- Cl at the (21-31) twin boundary in hcp Ru, substituting for Ru 0.8 Å from the boundary plane, one solute atom per 0.93 nm²: DFT (r2SCAN) (remark: this method missed its lab check) dopant or impurity segregation energy, bulk Ru substitutional site as zero (negative if trapped) -1.57 eV